Calculated properties

Ta3V3Nb [R-3, no. 148]; DFT (LDA) (remark: doubtful: it includes the strain energy of another functional's geometry); enthalpy of mixing ΔH_mix from the R-3 end members Ta6Nb and V6Nb 20.83 meV per atom